First-principles data

Compound & Symmetry & Case & Method & Remark & Result & observed \\
\hline
orthorhombic Hf3ZrCN3 & Amm2 & - & r2SCAN & - & DOS near EF (about ±0.4 eV) 0.258 states/eV per atom; E_mix (ref. Hf4CN3 and Zr4CN3, both Cmmm) -6.772 meV/atom & - \\
NiTi & - & (010) thin film, thickness ≈ 10 Å & LDA & - & DOS near EF (about ±0.2 eV) 1.012 states/eV per atom & - \\
monoclinic Ta2TiVSe8 & C2/m & - & PET-OMat-S (machine-learned potential) & - & G_Hill 47.06 GPa; E_Hill 111.4 GPa; highest phonon frequency at q = 0 for the cell used in the calculation 278.2 cm^-1; Hill-averaged Poisson ratio 0.184; longitudinal wave velocity of the polycrystalline aggregate 4.210 km s⁻¹; polycrystalline shear wave velocity 2.621 km s⁻¹ & - \\
SnGeS2Se2 & Pm & sheet, 1 layer & LDA+SOC & doubtful & ionization potential 6.26 eV & - \\
rhombohedral Zr5Al2C3 & R-3m & B_C center (site 1 of 2), 1/9 substitution & r2SCAN & - & substitution energy E_sub 1.36 eV & - \\
monoclinic MgZnBi4O12 & Pm & - & MACE-MPA-0 (machine-learned potential) & - & polycrystalline shear wave velocity 2.510 km s⁻¹; θD from elastic constants 344.1 K & - \\
SnGe2O6 & C2/c & (001) surface, 8.0 Å film & PBEsol & - & average nearest-neighbor distance ⟨dNN⟩ 1.826 Å; film thickness measured between the outermost atomic centers 7.286 Å; minimum interatomic distance 1.732 Å & - \\
orthorhombic SnS(010) & Pnma & 6.0 Å slab & HSE06 & - & calculated band gap 1.07 eV & bulk SnS (Pnma): band gap 1.07 eV \\